{"compound": "FeNi2B2", "space_group": "C2/m", "method": "PBEsol", "magnetic moment per atom [μB/atom]": 0.38}
{"compound": "platinum vanadium selenide (PtV2Se6)", "space_group": "C2/m", "system": "ultrathin sheet, 1 layer", "method": "HISS", "magnetic moment per atom [μB/atom]": 0.35}
{"compound": "barium nickel nitride (Ba2NiN2)", "space_group": "I4/mmm", "system": "(001) slab, 18.9 Å film", "method": "BEEF-vdW", "magnetic moment per atom [μB/atom]": 0.40}
{"compound": "ScFe4P2", "space_group": "P42/mnm", "system": "(001) surface, 7.0 Å film", "method": "HSE06", "magnetic moment per atom [μB/atom]": 1.57}
{"compound": "NbMnRuGa", "space_group": "F-43m", "method": "PBEsol", "magnetic moment per atom [μB/atom]": 0.23}
{"compound": "Ta3Nb4Mn intermetallic", "space_group": "P4/mmm", "system": "(110) slab, 4.5 Å film", "method": "HISS", "remark": "doubtful: the cells may be in different spin or electronic states, so their differences needn't come from the stated change", "magnetic moment per atom [μB/atom]": 0.13}
{"compound": "Co3Cu2Al2 intermetallic", "space_group": "R3m", "system": "(11-20) slab, 6.5 Å film", "method": "PBEsol", "magnetic moment per atom [μB/atom]": 0.69}
{"compound": "magnesium vanadium oxide (MgVO3)", "space_group": "Cmcm", "system": "(010) slab, 20.3 Å film", "method": "LDA", "magnetic moment per atom [μB/atom]": 0.20}
{"compound": "hexagonal Pt3U(0001) surface", "system": "5.0 Å film", "method": "HISS", "magnetic moment per atom [μB/atom]": 0.52}
{"compound": "francium rubidium manganese fluoride (FrRbMnF6)", "space_group": "F-43m", "system": "(110) slab, 9.4 Å film", "method": "HISS", "magnetic moment per atom [μB/atom]": 0.33}
{"compound": "rubidium manganese phosphide (RbMnP)", "space_group": "P4/nmm", "method": "PBEsol", "magnetic moment per atom [μB/atom]": 0.56}
{"compound": "NaPrS2", "space_group": "Fddd", "method": "PBE0", "magnetic moment per atom [μB/atom]": 0.50}
{"compound": "W4Mn intermetallic", "space_group": "I4/m", "system": "(100) slab, 6.9 Å film", "method": "r2SCAN", "magnetic moment per atom [μB/atom]": 0.60}
{"compound": "tin nickel fluoride (Sn2NiF6)", "space_group": "P-3", "method": "HSE03", "magnetic moment per atom [μB/atom]": 0.22}
{"compound": "RbTlLiMnH6", "space_group": "P3m1", "method": "LDA", "magnetic moment per atom [μB/atom]": 0.20}
{"compound": "Fe4Co3 intermetallic", "space_group": "R-3m", "method": "r²SCAN+rVV10", "magnetic moment per atom [μB/atom]": 2.40}
{"compound": "MnCuGa", "space_group": "P63/mmc", "system": "(11-20) surface, 8.2 Å film", "method": "BEEF-vdW", "magnetic moment per atom [μB/atom]": 1.15}
{"compound": "cobalt aluminum boride (Co3Al2B2)", "space_group": "Cmmm", "system": "(100) slab, 7.3 Å film", "method": "BEEF-vdW", "magnetic moment per atom [μB/atom]": 0.11}
{"compound": "V2ZrCrN4", "space_group": "Pmmm", "method": "TM", "magnetic moment per atom [μB/atom]": 0.63}
{"compound": "Cl2Cs2F4Rh(100) surface", "space_group": "I4/mmm", "system": "10.4 Å film", "method": "HSE03", "magnetic moment per atom [μB/atom]": 0.11}
{"compound": "Ir2Co intermetallic", "system": "(110)-oriented film, about 9 Å thick ({100} on the underlying cubic axes)", "method": "HSE06", "magnetic moment per atom [μB/atom]": 0.96}
{"compound": "Ca2MnBiO6", "space_group": "C2/m", "method": "r²SCAN+rVV10", "remark": "not the ground state", "magnetic moment per atom [μB/atom]": 0.32}
{"compound": "LaCoGeN", "space_group": "P4/nmm", "system": "(100) surface, 3.8 Å film", "method": "r2SCAN", "magnetic moment per atom [μB/atom]": 0.25}
{"compound": "SmCd2 intermetallic", "system": "(10-10)-oriented film, about 9 Å thick, with Li for the outermost Cd", "method": "r2SCAN", "magnetic moment per atom [μB/atom]": 2.25}
{"compound": "calcium manganese iodide (Ca2MnI6)", "space_group": "P-31m", "system": "ultrathin sheet, 2 layers", "method": "HSEsol", "magnetic moment per atom [μB/atom]": 0.56}
{"compound": "BrCsFeI2", "space_group": "C2/m", "method": "HSE06", "magnetic moment per atom [μB/atom]": 0.80}
{"compound": "manganese palladium platinum oxide (MnPdPtO6)", "space_group": "P312", "method": "SCAN", "magnetic moment per atom [μB/atom]": 0.33}
{"compound": "lanthanum chromium phosphide (LaCr2P2)", "space_group": "I4/mmm", "system": "(101) slab, 7.1 Å film", "method": "rev-vdW-DF2", "magnetic moment per atom [μB/atom]": 0.49}
{"compound": "copper molybdenum oxide (CuMoO4)", "space_group": "Cmcm", "system": "(110) slab, 9.6 Å film", "method": "PBEsol", "magnetic moment per atom [μB/atom]": 0.15}
{"compound": "chromium hafnium carbide (Cr2Hf2C3)", "space_group": "C2/m", "system": "(001) slab, 9.7 Å film", "method": "PBEsol", "magnetic moment per atom [μB/atom]": 0.21}
{"compound": "FeCu8 intermetallic", "space_group": "I4/mmm", "system": "(001) slab, 5.3 Å film", "method": "r2SCAN", "remark": "not the ground state", "magnetic moment per atom [μB/atom]": 0.35}
{"compound": "CoPd4Al5 intermetallic", "space_group": "P4/mmm", "system": "(110) slab, 6.3 Å film", "method": "r2SCAN", "magnetic moment per atom [μB/atom]": 0.09}